First-principles data

1. Cu2AlGaSTe3 (P1): DFT-HSE06 theoretical band gap 1.66 eV
2. Nb10CoRh (C2/m), +3% biaxial strain in the (100) plane, other dimensions held: DFT-PBEsol density of states within about 0.4 eV of the Fermi level 1.020 states/eV per atom, energy relative to the unstrained cell 38.43 meV/atom, mean in-plane stress, positive in tension 11.58 GPa
3. Ba2Sr2Ag (#123): AM05 theoretical band gap 0.00 eV
4. WPd2 (#71): DFT-PBEsol Poisson's ratio (Hill average) 0.304, longitudinal speed of sound in a polycrystal 5.374 km/s, transverse speed of sound in a polycrystal 2.852 km/s, elastic Debye temperature 388.2 K